We ran MACE-MPA-0 (machine-learned potential) on Ga3PAs2 in No. 8 (uniaxial strain ∥ [010]: -1%) (remark: without LO-TO splitting) and found that its maximum zone-center phonon frequency (no LO-TO splitting) is 338 cm-1.
We ran PBE on ordered Mg0.5Zn0.5Cl2 in No. 141 and found that its volume per atom is 21 Å3/atom.
We ran PBE on Y4N3F3 in C2 and found that its average electron effective mass is 0.58 m_e.
We ran PBE on Ti3V3Tl2C2 in No. 115 and found that its volume per atom is 14 Å3/atom.